r²SCAN+rVV10 gives a free-standing (001) slab of monoclinic (P21/c) HfO₂ with 6 cation layers (2×1 cell, bare, doped with 1 Al for Hf and 1 interstitial H per 53 Å² cell, dopants in the second cation layer) (remark: not checked against measurements) a solution energy (taking up corundum and H2O and giving off monoclinic HfO2) of 0.521 eV per Al and a change on doping in the vacuum-level step (face near the dopants minus far face) of -0.26 eV. r²SCAN+rVV10 gives a free-standing (-111) slab of monoclinic (P21/c) ZrO₂ with 6 cation layers (Zr-site Al doping in the outermost metal layer, 2 Al and 1 vacant O site per 44 Å² of film, uncapped) (remark: not checked against measurements) a solution energy (taking up corundum and giving off monoclinic ZrO2) of 0.898 eV per Al and a change on doping in the vacuum-level step (face near the dopants minus far face) of 0.11 eV.